Ba7CuAu4 (space group Cm) by r2SCAN meta-GGA → mean Bader charge (Ba) 1.09 e, mean Bader charge (Cu) -1.37 e, mean Bader charge (Au) -1.57 e